First-principles data

beta-gallium(III) oxide, vacancy-Ti pair (Vac_O–Ti_Ga), CN(Ga site) = 6 O at 2.00 Å on average, CN(O site) = 3 Ga at 1.87 Å on average, total moment 1 μ_B in the +2 charge state and 0 μ_B in the +1 charge state, using the metastable structure of the +2 charge state by HSE (remark: one charge is never the lowest (negative U); the pair isn't bound at some charges; such values missed their lab check) -> reorganisation energy λ for q = +2, starting at the q = +1 equilibrium geometry 1.26 eV, Huang–Rhys factor S for relaxation in charge state +2 from the geometry of charge state +1 44, effective phonon energy at charge +2, +2/+1 configuration coordinate 24 meV, reorganisation energy λ for q = +1, starting at the q = +2 equilibrium geometry 1.40 eV, Huang–Rhys factor S for relaxation in charge state +1 from the geometry of charge state +2 41, effective phonon energy at charge +1, +2/+1 configuration coordinate 30 meV